triclinic Fr<sub>3</sub>NaLi<sub>2</sub>B<sub>2</sub>O<sub>6</sub> (space group P-1) was studied in r2SCAN, where its E<sub>form</sub> equals -2.2 eV per atom.
Within r2SCAN, tetragonal CdLa<sub>2</sub>O<sub>2</sub>S<sub>2</sub> (space group P4<sub>2</sub>/nmc) is found to have an E<sub>form</sub> of -2.7 eV per atom.
Within r2SCAN, orthorhombic Nb<sub>2</sub>CuLaO<sub>7</sub>Cl (space group Pbam) is found to have an E<sub>form</sub> of -2.7 eV per atom.
Within r2SCAN, tetragonal PdCa<sub>4</sub> (space group I4<sub>1</sub>/amd) is found to have an E<sub>form</sub> of -0.3 eV per atom.
Within r2SCAN, hexagonal Ga<sub>3</sub>RhHf<sub>2</sub> (space group P6<sub>3</sub>/mmc) is found to have an E<sub>form</sub> of -0.7 eV per atom.
Within r2SCAN, tetragonal Pt<sub>2</sub>RhMg (space group P4/mmm) is found to have an E<sub>form</sub> of -0.5 eV per atom.
tetragonal Al<sub>2</sub>ZnAuLa (space group I-4m2) was studied in r2SCAN, where its E<sub>form</sub> equals -0.6 eV per atom.
La4MgAg (space group P4/mmm) was studied in r2SCAN, where its E<sub>form</sub> equals -0.1 eV per atom.